{"formula": "K2Br3", "sg": "R-3c", "xc": "GGA-PBEsol", "volume [Å³ per atom]": 35.1}